Computed values

Within DFT-r2SCAN, Hf4AlN2 in No. 63 is found to have a stiffness coefficient c44 of 83.3 GPa, a stiffness coefficient c55 of 138 GPa and a stiffness coefficient c66 of 163 GPa. Tl3Al13S21 in No. 8 was studied in DFT-r2SCAN, where its electron effective mass m* equals 1.90 m_e. Ca8BiAs5 in No. 82 was studied in r2SCAN+rVV10, where its Fermi-level DOS including spin-orbit effects equals 0.44 per eV per atom. ScGa5 in No. 65 was studied in DFT-r2SCAN, where its computed band gap Eg equals 0.00 eV. Within DFT-r2SCAN, LaY2Sn in No. 123 is found to have an occupation n_5d per La atom of 2.5, a normalized first moment of the occupied La 5d projected density of states about EF of -1.47 eV, an occupation n_4f per La atom of 0.1, a normalized first moment of the occupied La 4f projected density of states about EF of -0.94 eV, an occupation n_4d per Y atom of 2.0 and a normalized first moment of the occupied Y 4d projected density of states about EF of -1.37 eV. Within DFT-r2SCAN, Cd2(SO4)(OH)2 in No. 14 is found to have a formation energy per atom of -1.40 eV per atom. Within DFT-r2SCAN, Ca3GeS4 in Pmm2 is found to have an incompressibility of 58 GPa. Within DFT-r2SCAN, CeCu6O8Br in No. 225 is found to have an ωp of 0.79 eV, an RMS Fermi velocity of 1.85 ×10⁵ m/s, a ρλ of 163 ×10⁻¹⁶ Ω m² and a current spin polarization of 100 %.